r²SCAN gives InScSe2 (space group #194) (in the ScInS2 lattice) an average nearest-neighbor distance ⟨d_NN⟩ of 2.759 Å and an average Se-site bond length (3 nearest neighbors) of 2.658 Å. WC gives PbSi3 (space group #156) a density of states within about 0.2 eV of the Fermi energy of 0.168 states/eV per atom and an average band velocity magnitude at E_F of 3.842 10⁵ m/s.